First-principles data

Crystal; Symmetry; System; Theory; Electronic density of states near the Fermi level (within about 0.4 eV) [states/eV per atom]
Mg₃TiCo₂Rh₂; P-4m2, No. 115; -; SCAN; 0.564
V3W5; Im-3m; -; HSE06 hybrid DFT; 0.502
Pd4Cu3As; I4/mmm; neutral Pd-on-As antisite, 32-atom cell; vdW-DF3-opt1; 0.420
Zr₂Ti₃V₃N₄; Pm, No. 6; sulfur at the nitrogen position (S_N) (next to 2 Ti and 4 V), site fraction 1/8; HSE12; 0.335